First-principles data

* F6GeO18S6Se2Te2 (P-1, No. 2): r²SCAN+D4 shear elastic modulus 6 GPa, Young's modulus of elasticity 14 GPa
* kesterite Cu2GeS4Zn (I-4, No. 82), temperature: 300: Boltzmann equation in r²SCAN r2SCAN direction-averaged lattice thermal conductivity κL at 300 K 8.4 W m⁻¹ K⁻¹, lattice thermal conductivity along the least conductive direction at 300 K (BTE, r2SCAN) 8.39 W m⁻¹ K⁻¹, max-to-min anisotropy ratio of the phonon thermal conductivity at 300 K from r²SCAN BTE calculations 1.01, average phonon broadening relative to mode frequency at 300 K from the BTE with the r2SCAN functional 2.86 %, fractional contribution of intermode tunnelling to κph at T = 300 K from the phonon Boltzmann equation in r2SCAN 1.70 %
* Bi2CaMg2 (P-3m1, No. 164): HSE06 E_f -0.68 eV per atom
* Ca2ZnFeSi4O12 (C2): r²SCAN+U K0 117 GPa
* AlAs4GaGeHg (P-421m, No. 113), (100) surface plane: r2SCAN surface energy γ 0.63 J/m2
* Ag2CdGeTe2Se2 (C2): HSE06 calculated smallest direct gap 0.79 eV, calculated energy gap including spin-orbit interaction 0.63 eV
* HgO6Pt2 (Pnnm, No. 58): PBEsol ρ 11.10 g cm⁻³, density of states at the Fermi level 0.72 per eV per atom
* Ac3Bi4Th (Pm-3m, No. 221): r2SCAN E_f -1.14 eV per atom
* Cu2Te4TlV (Cc, No. 9), temperature: 600, bands: hse06, carriers: holes, doping: 19: strained cells' stresses (r²SCAN+rVV10) longitudinal modulus used as AMSET input 36 GPa
* AgBaP (P63/mmc, No. 194), temperature: 600, bands: hse06, carriers: holes, doping: 19: r²SCAN's bands fitted to HSE06's (with spin-orbit coupling) HSE06+SOC band gap of the bands used 0.74 eV
* Al2GeN4Zn (I-42m, No. 121), (110) surface plane: r2SCAN surface energy γ 2.26 J/m2
* SiO2 (Cc), (001) surface: PBEsol (remark: may be polar) surface energy γ 1.33 J/m2; vs observed: SiO2 (phase not stated): mean surface energy = 0.287 J/m² (surface free energy in vacuo)
* AlN3OSi2 (P63/m, No. 176): r2SCAN shear elastic modulus 99 GPa, Young's modulus of elasticity 257 GPa; vs observed: Young's modulus = 230 GPa (β, ceramic)
* cubic perovskite F3FeK: r2SCAN highest magnetic moment on any atom 3.38 μB, net magnetization 0.00 T, energy advantage of parallel spin alignment over the best alternative arrangement -79.7 meV per magnetic atom; vs observed: ordered moment = 4.4 μB (perovskite, for Fe, neutron diffraction)
* Zr3In (Pm-3m): r2SCAN logarithmic moment ω_log of the Eliashberg spectral function at the r2SCAN level 14.5 meV, r2SCAN London penetration depth λL in the clean limit 63 nm, ξ0 (clean limit) 901 nm, twice the first moment of the Eliashberg function α²F(ω) in r2SCAN 112 meV²
* MgNiO2 (I41/amd, No. 141), temperature: 300, mass of: Mg, mass: 58.7: Boltzmann equation in r²SCAN+U, with Mg's mass set to 58.7 (remark: without scattering by spins) r2SCAN+U phonon thermal conductivity in the b direction at 300 K from the Boltzmann transport equation with one element's atomic mass changed 39.48 W m⁻¹ K⁻¹, c-axis lattice thermal conductivity at 300 K from the Boltzmann transport equation in r2SCAN+U with the atomic mass of one element modified 36.76 W m⁻¹ K⁻¹
* Pt3Rb2S4 (Fmmm, No. 69): r2SCAN magnetization M 0.00 μB/atom
* cinnabar-type HgSe, temperature: 600, bands: hse06, carriers: electrons, doping: 19: r²SCAN's bands fitted to HSE06's (with spin-orbit coupling) HSE06+SOC band gap of the bands used 1.40 eV
* In4SbTe3 (Pm-3m, No. 221): r2SCAN middle principal plasma frequency normalised by the highest 1, flat-surface absorptance averaged over the solar spectrum 42 %, light transmittance τv of a layer of thickness 10 nm under daylight illumination 23 %, plasmonic quality factor −ε1/ε2 at 633 nm 0.00, reflectivity at 633 nm 49 %, variation of reflectance R with polarisation at 633 nm 0 points
* NaAgIn2Se4 (P2/m): r²SCAN+rVV10 shear elastic modulus 28 GPa, Young's modulus of elasticity 72 GPa
* Na2Pt3Sb2O12 (P-1): r²SCAN+rVV10 magnetization M 0.00 μB/atom
* HN4NiSc4 (I4/mmm, No. 139): Meep, on r²SCAN wire grid polarizer contrast ratio at 193 nm 34.9 dB, pass-axis transmittance of the wire grid at 193 nm 25 %
* In3Se4 (R-3m): optB86b-vdW magnetization M 0.00 μB/atom
* Ca4LaO5 (I4/m, No. 87): r2SCAN spectral width of the transparent region above the lowest plasmon frequency 3.62 eV, width of the photon-energy interval showing hyperbolic behaviour 0.00 eV, chroma √(a*² + b*²) 14, CIE 1976 lightness (L*) 16, red–green coordinate a* 10, b* -10
* Au3Bi2PbPt2Sc5Sn2 (Imm2, No. 44), temperature: 300, bands: hse06, carriers: holes, doping: 19: perturbation theory (r²SCAN) electronic dielectric constant supplied to AMSET 22.9
* AlCdLi2 (F-43m, No. 216), (110) surface plane: r2SCAN surface energy γ 0.87 J/m2
* PbC2NH8I2Br (P1): optB86b-vdW volume 16.5 Å³/atom
* O4SiZn2 (Fddd, No. 70): PBE0 PBE0 band gap 5.11 eV; vs observed: O4SiZn2 (willemite, R-3): band gap = 5.4 eV
* NiPtS2 (P42/m, No. 84): Boltzmann equation in r²SCAN (remark: without scattering by electrons) max-to-min anisotropy ratio of the phonon thermal conductivity at 300 K from r²SCAN BTE calculations 1.50, lattice thermal conductivity along the least conductive direction at 300 K (BTE, r2SCAN) 15.85 W m⁻¹ K⁻¹, r2SCAN direction-averaged lattice thermal conductivity κL at 300 K 21.2 W m⁻¹ K⁻¹
* CuO6Ta2 (P21/c, No. 14): r²SCAN+U, with HSE06's ε∞ static dielectric constant ε0 31.2
* ScTe (P-6m2, No. 187): r²SCAN+rVV10 a-axis plasma energy ħω_p 2.21 eV, b-axis plasma energy ħω_p 2.21 eV, ωp,c 2.44 eV, maximum plasma frequency over all directions 2.44 eV
* H13LiMg4Ru2 (P63/mmc, No. 194): r²SCAN+rVV10 E_f -0.41 eV per atom